First-principles data

Crystal  Symmetry  System  Theory  Remark  Result
gaseous RuI(CO)3  -  name: tricarbonyliodoruthenium  ωB97M-V//ωB97X-D3(BJ)  -  ΔE_relax (cation, neutral geometry → cation geometry) -0.74 eV; energy of the relaxed anion relative to the anion at the neutral geometry -0.18 eV
cubic SiC (3C, F-43m) with 3.12% of the silicon atoms replaced by nitrogen (1.5×10²¹ cm⁻³)  -  neutral dopants in a periodic supercell, lattice constants fixed at the undoped r2SCAN values, 3m site symmetry, without SOC  r²SCAN  not checked against measurements  doping-induced energy shift of the lowest sublevel of the split minority-spin conduction band minimum -0.015 eV; spectral weight (SW) of the lowest-energy minority-spin level arising from CBM splitting 24 %; doping-induced shift of the second-lowest level of the split conduction band edge (minority spin) 0.144 eV; spectral weight of the second-lowest CBM-derived level (minority spin) 65 %
gas-phase ion-pair dissociation e⁻ + WF2Cl4 → WFCl4⁺ + F⁻ + e⁻  -  -  B2GP-PLYP-D3(BJ)//ωB97X-D3(BJ)  not checked against measurements  thermochemical threshold Eth(0 K) 9.11 eV
amorphous MoO3 with 4.1 OH/nm² (model of the native oxide on Mo)  -  reaction C3H9OSi* + H2O → C3H10OSi + OH* at a full inhibitor layer of (dimethylamino)trimethylsilane (bound by SiMe3(NMe2) + H* → SiC3H9* + C2H7N; 2.7 per nm²), 1.46 nm² surface unit cell, gas-phase pressure of 10 Pa  transition-state theory on ωB97M-V//r2SCAN+rVV10  r2SCAN+rVV10 missed its lab check on layers' densities and losses; a higher saddle may lie on the way; one patch of a glass that a learned potential made; the loss may only thin the layer  log10 of the net turnover frequency in s⁻¹ at 150 °C, neglecting competing reactions -2.0; log10 of the net turnover frequency in s⁻¹ at 250 °C, neglecting competing reactions -1.4; log10 of the net turnover frequency in s⁻¹ at 350 °C, neglecting competing reactions -1.0; log10 of the net turnover frequency in s⁻¹ at 450 °C, neglecting competing reactions -0.8
2L BN (parallel, Ab/Bc)  -  layers pressed together at 1 GPa, registry given from bottom to top, anions as capital letters  HSE06-D3(BJ) on r2SCAN+rVV10 geometries  not checked against measurements  potential step (top vacuum minus bottom vacuum) 136.0 mV
amorphous As2Se3  -  reaction As-As + H2O → As-OH + H-As of one molecule with one As-As bond, at one 2.52 Å bond picked for a low transition state, with the attacked As bonded to 2 Se and 1 As, and the leaving As to 2 Se and 1 As at angles of 86° and 96° to the bond  transition-state theory on r2SCAN+rVV10  not checked against measurements; a learned potential made the glass; other bonds change too; the highest of 2 saddles; includes a lasting rearrangement of the glass; no tunnelling or back reaction  lg r at 400 °C (reaction frequency r per bond in s⁻¹, gas uptake equilibrated at 1 bar) -3.4; lg r at 900 °C (reaction frequency r per bond in s⁻¹, gas uptake equilibrated at 1 bar) 0.4
beta′-TaRu  -  at the r2SCAN equilibrium geometry  r²SCAN  the lattice has imaginary phonons at 295 K in one or more functionals  specific Sharvin conductance, (001) plane 1.36 ×10¹⁵ S/m²; specific Sharvin conductance, (100) plane 1.08 ×10¹⁵ S/m²; specific Sharvin conductance, (110) plane 1.10 ×10¹⁵ S/m²; specific Sharvin conductance, (101) plane 1.29 ×10¹⁵ S/m²; specific Sharvin conductance, (111) plane 1.26 ×10¹⁵ S/m²
an adlayer of atomic F on Rh(111)  -  1.01 nm² cell  rev-vdW-DF2  the surface itself rearranges  E_form per adsorbate (mean, 17.9 nm⁻², F2(g) reference) -1.78 eV
bare α-Al2O3(0001)  -  Cl atom (in Cl4Nb; bonded to Nb; one of 2 alike) of reacted NbCl5 (split into Cl4Nb (on Al and O) and Cl (on Al)), coverage 0.73 per nm²  r2SCAN on r2SCAN+rVV10 geometries  other products may be lower  Bader effective charge of chlorine in the ground state -0.47 e; Cl Bader charge (core-hole state, incl. hole charge) 0.09 e; gain in QTAIM electron population of the adsorbate due to the core hole (exaggerates the charge transfer) 0.29; highest minus lowest initial-state Cl 2p3/2 core-level shift (CLS) among like atoms 0.15 eV
reaction Ni(iPr-amd)2* → Ni(CH3CH(CH3)NC(CH3)NC(CH3)CH3)(iPr-amd)* + H* on Al/Ni-terminated NiAl(110) precovered with 21.9 Ni per nm²  -  1.64 nm² cell, iPr-amd: N,N'-diisopropylacetamidinate  optB88-vdW//rev-vdW-DF2  the same calculation in rev-vdW-DF2 missed its lab check on clean surfaces' barriers; the barrier may be far too high, as the path may not begin at the reactant's lowest pose; the surface itself rearranges; the clean surface was searched harder than the layer; it binds differently on the clean surface  difference in gas-referenced transition-state energy between the covered and clean surfaces (covered − clean) -1.76 eV
In-Ga-Zn oxide (amorphous, 1:3:6 metal atomic ratio)  -  O atom (bonded to 1 Ga and 2 Zn; 2.54 Å from the defect) at interstitial H (charge -1; as H on metal; nearest metals Zn at 1.7 Å, In at 1.9 Å, Zn at 2.8 Å, Zn at 2.9 Å and Zn at 3.2 Å)  LAK on r2SCAN geometries  such values missed their lab check; a learned potential made the glass; usually not the lowest form at this charge  electric quadrupole coupling constant C_Q of the O-17 nucleus 4.42 MHz
interstitial carbon near the 4H-SiC(1-100)/SiO2 interface  -  0.1 Å into the amorphous SiO2 from interface 1, bonded to 1 C + 1 O + 1 Si at charge +2, bonded to 1 C + 3 Si at charge -2, Fermi level at the VBM of 4H-SiC, against graphite  HSE  one site in one model; not checked against measurements  defect formation energy in charge state +2 1.57 eV; defect formation energy in charge state +1 2.59 eV; defect formation energy in charge state -1 6.31 eV; defect formation energy in charge state -2 9.74 eV
In-Ga-Zn oxide (amorphous, 2:1:1 metal atomic ratio)  -  O atom (neighbours Ga at 1.84 Å (which has 4 O), Zn at 2.00 Å (4 O), In at 2.27 Å (5 O), In at 2.29 Å (5 O); 2.46 Å from the defect) at an O vacancy (charge +1; the missing O was bonded to 3 In and 1 Ga; nearest metals In at 1.9 Å, In at 2.0 Å, Ga at 2.4 Å, In at 2.8 Å and Zn at 3.3 Å)  LAK on r2SCAN geometries  not checked against measurements; a learned potential made the glass; it may ionize in a larger cell; this form is never the stable one in HSE06  isotropic component of the ¹⁷O hyperfine tensor -65.1 MHz; smallest-magnitude principal component of the oxygen-17 hyperfine interaction -57.7 MHz; ¹⁷O hyperfine tensor eigenvalue of second-largest magnitude -57.9 MHz; ¹⁷O hyperfine principal value (largest in magnitude) -79.7 MHz
α-quartz SiO2(0001) at a coverage of 9.7 F nm⁻²  -  etch step (*O)2SiF2 + CHF3(g) → (*O)SiF3 + *OCHF2 (CHF3 breaking the Si-O back bond), periodic slab with a lateral area of 1.44 nm²  transition-state theory on rev-vdW-DF2//r2SCAN+rVV10  r2SCAN+rVV10 missed its lab check on barriers  log base 10 of the number of barrier crossings per second per open site from the gas at 25 °C and 1 Torr -45.9; log base 10 of the number of barrier crossings per second per open site from the gas at 250 °C and 1 Torr -25.9; log base 10 of the number of barrier crossings per second per open site from the gas at 600 °C and 1 Torr -15.0; log₁₀ of the surface reaction rate constant k (s⁻¹) from the adsorbed state at 25 °C -37.5; log₁₀ of the surface reaction rate constant k (s⁻¹) from the adsorbed state at 250 °C -16.8
F_O defect in melt-quenched amorphous InGaZnO4 (quench rate: 3 K/ps)  -  where the removed O had bonds to Ga (1.90 Å), Zn (1.92 and 2.01 Å) and In (2.30 Å)  HSE06 (relaxed in HSE06)  a learned potential made the glass; not checked against measurements; one site in one model  energy change on filling the oxygen vacancy from ½F2 (charge 0 before and +1 after, Fermi level at the conduction band edge, negative if favourable) -4.08 eV; energy change on filling the oxygen vacancy from ½F2 (charge +2 before and +1 after, Fermi level at the conduction band edge, negative if favourable) -3.95 eV
gaseous SiH(NEt2)2  -  name: bis(diethylamido)hydridosilicon  binary-encounter-Bethe (BEB) theory on Hartree-Fock orbitals with an ωB97M-V threshold  not checked against measurements  maximum total EI cross section 29.0 Å²; electron energy at which the ionization cross section peaks 74 eV
Ta  #229  vacancy-trapped carbon, C adjacent to 6 Ta  PBEsol on rescaled r2SCAN geometries  not checked against measurements  interstitial C–vacancy binding energy without zero-point correction (positive = attractive) 0.47 eV; vacancy trap binding energy for the carbon interstitial (attraction positive, r2SCAN ZPVE included) 0.48 eV
wurtzite AlN co-doped with Mg (12.5% of cation sites) and Hf (12.5% of cation sites)  -  stress-free, single Al36Mg6Hf6N48 special quasirandom structure, lowest-barrier path found without constraints for polarization reversal in 48 formula units  DFT-LDA  not checked against measurements  polarization reversal barrier 65.8 meV per formula unit
H2O2 adsorbed on bare TiN(100)  -  coverage 0.86 per nm², intact  rev-vdW-DF2  at best metastable, as a reacted form is lower in r2SCAN+rVV10  closest bonding distance of adsorbate O to surface Ti 2.27 Å
gas-phase reaction AlH2(Me-amd) → AlH(CH3NC(CH2)NCH3) + H2  -  Me-amd: N,N'-dimethylacetamidinate  rev-vdW-DF2//PBE0-D3(BJ)  the same calculation in ωB97M-V missed its lab check on main-group barriers  Eyring activation enthalpy at 298 K (single step) 184.9 kJ/mol
alpha-Ge  -  Ti at a substitutional site, uncharged defects, concentration 1×10^20 cm^-3  r2SCAN + T-matrix and Boltzmann transport  this method missed its lab check  mean inverse phonon lifetime at 0.5 THz from defect-induced force-constant changes alone 0.11 ns⁻¹; mean inverse phonon lifetime at 1 THz from defect-induced force-constant changes alone 2.1 ns⁻¹; mean inverse phonon lifetime at 1.5 THz from defect-induced force-constant changes alone 21 ns⁻¹; mean inverse phonon lifetime at 2 THz from defect-induced force-constant changes alone 140 ns⁻¹; mean inverse phonon lifetime at 3 THz from defect-induced force-constant changes alone 68 ns⁻¹; mean inverse phonon lifetime at 4 THz from defect-induced force-constant changes alone 11 ns⁻¹
S_Sn in a puckered SnS single layer without substrate  -  -  rev-vdW-DF2  one charge is never the lowest in HSE06 (negative U); such values missed their lab check  (2+/+) charge transition level above the VBM -0.41 eV; (2+/+) charge transition level below the CBM 1.92 eV; position of the +2/+1 defect transition level relative to E_vac -5.20 eV
tetragonal (P42/nmc) Hf0.75Zr0.25O2:La with La at a cation-site fraction of 12.5% and compensating V_O at an O-site fraction of 3.12%  -  zero stress, one Hf21Zr7La4O62 special quasirandom structure (SQS)  r2SCAN+rVV10  the tetragonal cell is distorted, and is tetragonal only on average; nearer to cubic than to tetragonal  effective coordination number of lanthanum 7.7; average bond distance of La to its bonded neighbors 2.445 Å; effective coordination number of hafnium 6.6; average bond distance of Hf to its bonded neighbors 2.138 Å; effective coordination number of zirconium 6.8; average bond distance of Zr to its bonded neighbors 2.158 Å
acid dissociation [Si(C3H2O4)(C3H3O4)(OH)(H2O)2] ⇌ [Si(C3H2O4)2(OH)(H2O)]⁻ + H2O + H⁺ in aqueous solution  -  ligand, in any protonation state: malonate  ωB97M-V/C-PCM//B3LYP-D4 with no outer waters and a literature proton hydration energy  the same calculation in ωB97M-V/SMD missed its lab check  pKa value at 25 °C -7.8
polar Pca2₁ phase of HfO2 with 6.25 cat.% C  -  zero pressure, single Hf30C2O64 SQS realization, uniform (no nucleation or domain walls) switching via Pbcm with through-plane O displacement past the cations  r2SCAN+rVV10  not checked against measurements  polarization reversal barrier 256.0 meV per formula unit; relative energy of the reversed state (initial state = 0, dopants not redistributed) 0.0 meV per formula unit; Psp (half the switching charge along c) 72.2 μC/cm²
tetragonal (P42/nmc) ZrO2 with Gd on 12.5% of the cation sites, Ti on 6.25% of the cation sites and compensating vacancies on 3.12% of the O sites  -  stress-free, one quasi-random Zr26Gd4Ti2O62 cell  HSE06 on r2SCAN+rVV10 geometries  not checked against measurements; the polar phase is strongly distorted; 4f levels left out  energy of the highest filled state with respect to the polar Pca2_1 phase's, with the anions as the alignment reference -0.10 eV; E_CBM − E_CBM(polar Pca21 phase), aligned at the anions 0.32 eV
TiSi (titanium silicide)  #62  oxygen trapped by the silicon vacancy, relative to the defect-free crystal, O adjacent to 5 Ti, H2O as O source and H2 as by-product, pure Si as reservoir for the removed Si  r2SCAN+rVV10 on rescaled r2SCAN geometries  not checked against measurements  E_sol (no ZPE) 0.73 eV; solution energy including r2SCAN zero-point energy 0.50 eV
C  #227  Sb replacing C at the coherent twin interface with (111) twin plane, 0 charge state, its own carrier present, heavy-doping regime  r²SCAN  not checked against measurements  segregation energy at the site closest to the fault plane (negative = bound) -0.291 eV
In-Ga-Zn oxide (amorphous, 1:2:1 metal atomic ratio)  -  O atom (bonded to 1 In and 2 Ga; 3.19 Å from the defect) at interstitial H (charge +1; as a hydroxyl; nearest metals Ga at 2.4 Å, Ga at 2.4 Å, Ga at 2.7 Å, Ga at 2.8 Å and Ga at 3.2 Å)  r²SCAN  not checked against measurements; a learned potential made the glass; includes a lasting rearrangement of the glass; without the cell's charged background, about 0.2 eV higher per unit of positive charge; with the core hole its sign may differ  initial-state ΔBE(O 1s) vs. the O mean in the defect-free film -0.11 eV; ΔEB(O 1s, initial state) with respect to the same site in the defect-free cell -0.02 eV
rutile TiO2 with 1 Ge for Ti in 8 formula units  -  (001) film at 0% biaxial strain, space group C2/m, the ideal rutile cell's axes a ≤ b, single domain at 0 K and fixed strain  DFT-LDA  the same calculation in r2SCAN+rVV10 missed its lab check; undoped rutile TiO2 comes out much too soft  average total (electronic + ionic) dielectric constant 135; static out-of-plane permittivity 152; εa(0) 127; static dielectric constant along b 127; static permittivity εc 152
gas-phase EI fragmentation RuCl(CO)3 + e⁻ → [Ru(CO)3]⁺ + Cl + 2e⁻  -  -  ωB97M-V//ωB97X-D3(BJ)  not checked against measurements  thermochemical threshold Eth(0 K) 10.83 eV
zinc blende GaN with Mg on 16.7% of the cation sites and Hf on 16.7% of the cation sites  -  stress-free, one quasi-random Ga32Mg8Hf8N48 cell  r²SCAN  not checked against measurements  lattice constant a 4.607 Å